First-principles data

TiNb5C6 (C2/m, #12) | DFT (PBEsol) | formation energy: -0.69 eV per atom